| formula | symmetry | method | result |
|---|---|---|---|
| ordered Ba0.5Ca0.5Si2 | P6/mmm, no. 191 | PBEsol | formation energy from the elements -0.39 eV atom⁻¹ |
| BaGa2Se2Te2 | Cccm, no. 66 | HISS | electron effective mass 0.34 m_0 |